DFT results

(110) MnAgAl2 surface (space group P4/mmm, tetragonal), thickness t = 5.9 Å by DFT (PBEsol) → total magnetic moment per atom 0.7 Bohr magnetons per atom
(110) TiMnAl2 surface (space group P4/mmm, tetragonal), thickness t = 7.8 Å by SOGGA → total magnetic moment per atom 0.7 Bohr magnetons per atom
PuRu2Si2 (space group I4/mmm, tetragonal) by DFT (PBEsol) → total magnetic moment per atom 1.0 Bohr magnetons per atom
(110) Hf3Mn2Fe surface (space group P4/mmm, tetragonal), thickness t = 8.8 Å by r2SCAN meta-GGA → total magnetic moment per atom 0.7 Bohr magnetons per atom
YMn2Ge2 (space group I4/mmm, tetragonal) by r2SCAN meta-GGA → total magnetic moment per atom 1.5 Bohr magnetons per atom
Hf2Co4Ga3 (space group C2/m) by HSE06 hybrid DFT → total magnetic moment per atom 0.5 Bohr magnetons per atom
(0001) MgCoO3 surface (space group R-3, rhombohedral), thickness t = 9.0 Å by optPBE-vdW → total magnetic moment per atom 0.2 Bohr magnetons per atom
In3Ti2SnO6 (space group C2/m, monoclinic) by DFT-LDA → total magnetic moment per atom 0.1 Bohr magnetons per atom
Ni6MnFe5 (space group Cm) by DFT (PBEsol) → total magnetic moment per atom 1.6 Bohr magnetons per atom
Cr3Co (space group Immm, orthorhombic) by DFT (PBEsol) → total magnetic moment per atom 0.3 Bohr magnetons per atom
(110) NiFe2Se4 surface (space group C2/m, monoclinic), thickness t = 9.9 Å by BEEF-vdW (remark: doubtful) → total magnetic moment per atom 0.6 Bohr magnetons per atom
Mn4CuS8 (space group F-43m, cubic) by HSE06 hybrid DFT (remark: not the ground state) → total magnetic moment per atom 1.0 Bohr magnetons per atom
Mg2VI6 (space group P-31m, trigonal), free-standing 2D crystal, 2L by r2SCAN meta-GGA → total magnetic moment per atom 0.3 Bohr magnetons per atom
Mg2Eu (space group P63/mmc) by HSE06 hybrid DFT → total magnetic moment per atom 2.5 Bohr magnetons per atom
FePtO3 (space group Cmmm, orthorhombic) by HSE06 hybrid DFT → total magnetic moment per atom 0.6 Bohr magnetons per atom
ErTiSi (space group P4/nmm) by v2-sregTM → total magnetic moment per atom 1.0 Bohr magnetons per atom
Fe6ZrGe4 (space group R-3m), (0001) surface, 6.6 Å film by DFT (PBEsol) (remark: not the ground state) → total magnetic moment per atom 1.1 Bohr magnetons per atom
Ni5Ge (space group Cmmm, orthorhombic) by HSE06 hybrid DFT → total magnetic moment per atom 0.6 Bohr magnetons per atom
(001) Mn2VS4 surface (space group C2/m, monoclinic), thickness t = 10.4 Å by HSE06 hybrid DFT → total magnetic moment per atom 1.6 Bohr magnetons per atom
Y6Ru5Ag, thin (001)-oriented layer, ≈7-Å-thick layer, film plane {110} in the underlying cubic frame, outermost Ru exchanged for Fe by DFT (PBEsol) → total magnetic moment per atom 0.6 Bohr magnetons per atom
PdFeTe2 (space group P-3m1), (10-10) surface, 10.3 Å film by r²SCAN+rVV10 → total magnetic moment per atom 0.8 Bohr magnetons per atom
CdI2-type cobalt bromide, free-standing 2D crystal, thickness 1 layer by vdW-DF-cx+U+SOC → total magnetic moment per atom 1.0 Bohr magnetons per atom
CrSb3Se4S4 (space group C2/m) by mBEEF → total magnetic moment per atom 0.2 Bohr magnetons per atom
CoMnVS4 (space group Cm, monoclinic) by LDA+SOC → total magnetic moment per atom 0.1 Bohr magnetons per atom
UAsS (space group I4/mmm), (100) surface, 3.8 Å film by DFT-LDA → total magnetic moment per atom 0.7 Bohr magnetons per atom
Pt2PdNi4 (space group R3m, rhombohedral) by r2SCAN meta-GGA → total magnetic moment per atom 0.6 Bohr magnetons per atom
Cu2V2O7 (space group Fdd2) by DFT (PBEsol) (remark: not the ground state) → total magnetic moment per atom 0.2 Bohr magnetons per atom
K2MnHgCl6 (space group P-1, triclinic) by HSE06 hybrid DFT (remark: not the ground state) → total magnetic moment per atom 0.5 Bohr magnetons per atom
(100) CaRhCoP2 surface (space group I-4m2, tetragonal), thickness t = 3.9 Å by DFT (PBEsol) → total magnetic moment per atom 0.0 Bohr magnetons per atom
(110) Fe2PtAu surface (space group P4/mmm, tetragonal), thickness t = 7.6 Å by rMS-RPBEl → total magnetic moment per atom 1.6 Bohr magnetons per atom
Zr6MnBi2 (space group P-62m, hexagonal) by DFT (PBEsol) → total magnetic moment per atom 0.1 Bohr magnetons per atom
(001) Y3Fe4Ga4 surface (space group I-43m, cubic), thickness t = 7.3 Å by DFT (PBEsol) → total magnetic moment per atom 0.4 Bohr magnetons per atom